Simulation summary

- hexagonal HfVS4 in P-6m2, #187, under biaxial strain of -0.8% in the (0001) plane: LDA density of states within about 0.2 eV of the Fermi level 0.405 states/eV per atom, spin polarisation near the Fermi level -46.61 %, largest spin moment on one atom 0.644 μB
- hexagonal Cd2Pb in P63/mmc, #194, external pressure of 6 GPa: PBE density of states within about 0.2 eV of the Fermi level 0.414 states/eV per atom
- trigonal In2NAs in P3m1, #156, under biaxial strain of -1% in the (0001) plane: PBEsol density of states within about 0.2 eV of the Fermi level 0.201 states/eV per atom, energy relative to the unstrained cell 1.888 meV/atom, mean in-plane stress, positive in tension -1.348 GPa
- In2PbP2 in Cmcm: PBE (remark: doubtful: the k-mesh, or the interpolation on it, may be too coarse) density of states within about 0.2 eV of the Fermi level 0.295 states/eV per atom
- rhombohedral NbMoN2 in R-3m, #166: PBEsol density of states within about 0.2 eV of the Fermi level 0.632 states/eV per atom, mean Fermi velocity 5.690 10⁵ m/s
- trigonal Fe3Co2Pt in P-3m1, #164: PBEsol density of states within about 0.2 eV of the Fermi level 1.058 states/eV per atom, spin polarisation near the Fermi level -72.70 %, largest spin moment on one atom 2.736 μB
- ScAg2Cd in Fm-3m: WC density of states within about 0.2 eV of the Fermi level 0.621 states/eV per atom, mean Fermi velocity 5.295 10⁵ m/s
- Sc4SiOCl4, two-dimensional (2D) nanosheet: PBE density of states within about 0.2 eV of the Fermi level 0.305 states/eV per atom
- Ba2HfZrP4 in P4mm: PBEsol density of states within about 0.2 eV of the Fermi level 0.064 states/eV per atom
- tetragonal Nb2TiN3 in I4/mmm, #139, constrained to the Hf2TiN3 lattice: PBE density of states within about 0.2 eV of the Fermi level 0.505 states/eV per atom
- trigonal Co2NiCu2 in P3m1, #156: r2SCAN density of states within about 0.2 eV of the Fermi level 0.702 states/eV per atom, spin polarisation near the Fermi level -60.28 %, largest spin moment on one atom 1.900 μB
- cubic OsNi2Si in Fm-3m, #225, constrained to the FeNi2Si lattice: AM05 density of states within about 0.2 eV of the Fermi level 0.933 states/eV per atom, mean Fermi velocity 2.196 10⁵ m/s, largest spin moment on one atom 0.000 μB